Calculated properties

| compound | symmetry | method | result |
|---|---|---|---|
| niobium indium carbide MAX phase | - | r2SCAN | states at the Fermi level per eV per atom of its element (Nb 4d) 0.72; states at the Fermi level per eV per atom of its element (In 5s) 0.004; states at the Fermi level per eV per atom of its element (In 5p) 0.14; states at the Fermi level per eV per atom of its element (C 2p) 0.066 |
| Nb2RuB2 | P4/mnc | r2SCAN | reflectance (450 nm) 51 %; reflectance (550 nm) 51 %; reflectance (633 nm) 54 %; reflectance (650 nm) 54 % |
| AgZnVO4 | I-4 | r2SCAN | electron mass (in the ab plane) 2.1 m_e; electron mass (along c) 1.1 m_e |
| Re4V5 | I4/mmm, #139 | r2SCAN | states at Fermi level with spin-orbit coupling 0.49 per eV per atom |
| UCrAcO6 | P-31c, #163 | r²SCAN+U | electrons per atom (filled shells, U 6d) 1.7; band centre from the valence band top (filled shells, U 6d) -4.21 eV; electrons per atom (filled shells, U 5f) 2.4; band centre from the valence band top (filled shells, U 5f) -2.60 eV; electrons per atom (filled shells, O 2p) 4.6; band centre from the valence band top (filled shells, O 2p) -3.02 eV |
| RbNa(BH4)2 | P3m1 | r2SCAN | distance to the next valence band 0.00 eV |
| AuAg | Pmmn, #59 | r2SCAN | mean Bader basin volume (Ag) 16.2 Å³; mean Bader basin volume (Au) 18.7 Å³ |
| Y2CeTl3Te6 | C2/m, #12 | r²SCAN+rVV10 | electrons per atom (filled shells, Y 4d) 1.8; electrons per atom (filled shells, Te 5s) 1.7; band centre from the valence band top (filled shells, Te 5s) -11.01 eV; electrons per atom (filled shells, Te 5p) 4.5; band centre from the valence band top (filled shells, Te 5p) -2.50 eV |